DFT results

Calculations on ordered Cd<sub>0.5</sub>Zn<sub>0.5</sub>Te (space group P3m1) (+2% biaxial strain in (0001), no Poisson relaxation) with GLLB-SC yield an electron band mass of 0.09 m₀.
Calculations on ordered ZnGa<sub>0.5</sub>Al<sub>1.5</sub>O<sub>4</sub> (space group Cm) ((001)-plane biaxial strain: -1.5%) with PBEsol+D3(BJ) yield an electron band mass of 0.29 m₀.
With optB88-vdW, we obtain for ZnSiN2 (space group P3m1) an electron band mass of 0.22 m₀.
With RPBE, we obtain for ordered W<sub>0.5</sub>Mo<sub>0.5</sub>SeTe (space group P3m1) (under uniaxial strain of +1.5% in the [11-20] direction) (remark: doubtful) an electron band mass of 0.58 m₀.
Calculations on lead hafnium titanium oxide (Pb<sub>3</sub>HfTi<sub>2</sub>O<sub>9</sub>) (space group P4mm) with LAK yield an electron band mass of 0.96 m₀.
With DFT-PBE, we obtain for Ruddlesden–Popper Li<sub>2</sub>SrTa<sub>2</sub>O<sub>7</sub> (space group I4/mmm) (under uniaxial strain of -1.5% in the [001] direction) an electron band mass of 0.43 m₀.
Calculations on lead magnesium iodide (PbMg<sub>2</sub>I<sub>6</sub>) (space group R3m) (under uniaxial strain of -1.6% in the [0001] direction) with PBE+D3(BJ) yield an electron band mass of 0.59 m₀.
With DFT-PBE, we obtain for hafnium molybdenum oxide (HfMoO<sub>5</sub>) (space group Pm) (under uniaxial strain of +1.5% in the [100] direction) (remark: doubtful) an electron band mass of 0.75 m₀.
Calculations on lead zirconium titanium oxide (Pb<sub>3</sub>ZrTi<sub>2</sub>O<sub>9</sub>) (space group Cmmm) with DFT-PBEsol yield an electron band mass of 0.68 m₀.
With PBEsol+D3, we obtain for indium aluminum antimonide (InAl<sub>2</sub>Sb<sub>3</sub>) (space group P3m1) an electron band mass of 0.06 m₀.
With DFT (LDA), we obtain for PtGeO<sub>2</sub> (space group P4mm) (remark: doubtful) an electron band mass of 0.38 m₀.
With DFT (r2SCAN), we obtain for anhydrous magnesium sulfate (space group Cmcm) an electron band mass of 0.49 m₀.
With GFN1-xTB (tight binding), we obtain for WSSe (space group P-3m1) an electron band mass of 0.97 m₀.
With DFT (r2SCAN), we obtain for ordered Hf<sub>0.75</sub>Zr<sub>0.25</sub>O<sub>2</sub> (space group Cmmm) (under 5 GPa pressure) (remark: doubtful) an electron band mass of 0.97 m₀.
Calculations on Sr<sub>2</sub>ZrGeO<sub>6</sub> (space group Fm-3m) with DFT (r2SCAN) yield an electron band mass of 1.00 m₀.
Calculations on zinc-blende gallium monoarsenide (strained +4.5% in shear between [110] and [001]) with DFT-PBE yield an electron band mass of 0.03 m₀. In the lab, unstrained GaAs (zinc blende, F-43m) shows an electron mass of 0.067 m_e (0 K).
With rev-vdW-DF2, we obtain for ScAlO3 (space group R3m) (+2% uniaxial strain along [11-20], other dimensions held) (remark: doubtful) an electron band mass of 1.63 m₀.
Calculations on a sheet of Sb2Te3 with DFT (LDA) yield an electron band mass of 0.11 m₀.
Calculations on potassium tin selenide (K<sub>2</sub>Sn<sub>2</sub>Se<sub>5</sub>) (space group C2/c) (under 3 GPa pressure) with DFT-PBEsol yield an electron band mass of 0.43 m₀.
With DFT-PBE, we obtain for H2YGaO4 (space group Pm) an electron band mass of 0.39 m₀.
Calculations on SnWO5 (space group Pm) (+1.5% biaxial strain in the (010) plane) with DFT (r2SCAN) (remark: doubtful) yield an electron band mass of 0.86 m₀.
With DFT-PBE, we obtain for thallium copper oxide (TlCu<sub>7</sub>O<sub>4</sub>) (space group P2/m) an electron band mass of 0.20 m₀.
Calculations on SnGe<sub>2</sub>N<sub>4</sub> (space group Imma) ((001)-plane biaxial strain: +2%) with DFT-PBE yield an electron band mass of 0.14 m₀.
Calculations on ordered In<sub>0.5</sub>Sc<sub>0.5</sub>N (space group Cm) with DFT-PBE yield an electron band mass of 0.32 m₀.
With DFT (LDA), we obtain for ordered In<sub>0.5</sub>Al<sub>0.5</sub>Sb (space group P3m1) an electron band mass of 0.06 m₀.
Calculations on MgZn<sub>2</sub>S<sub>2</sub>Se (space group P3m1) with PBEsol+D3(BJ) yield an electron band mass of 0.17 m₀.
With DFT (r2SCAN), we obtain for strontium aluminum arsenide (Sr<sub>3</sub>AlAs<sub>3</sub>) (space group Cmce) (-4.5% strain along the [100] axis, no transverse cell relaxation) an electron band mass of 0.49 m₀.
Calculations on cadmium lead sulfide (CdPb<sub>5</sub>S<sub>6</sub>) (space group Cmm2) with DFT-PBEsol (remark: doubtful: the gap is so narrow that the bands may be inverted) yield an electron band mass of 0.24 m₀.
With PBEsol+D3(BJ), we obtain for arsenous iodide (space group R-3) (under uniaxial strain of -0.8% in the [1-100] direction) an electron band mass of 0.66 m₀.
With DFT-PBE, we obtain for ordered AlAs<sub>0.25</sub>Sb<sub>0.75</sub> (space group P-43m) an electron band mass of 0.17 m₀.
With revTPSS, we obtain for 15R-SiC (space group R3m) (+1.2% biaxial strain in the (0001) plane) an electron band mass of 0.33 m₀. As measured, unstrained SiC (15R, R3m) has an electron mass of 1 m_e.
With DFT (r2SCAN), we obtain for SnGeN2 (space group Ima2) an electron band mass of 0.27 m₀.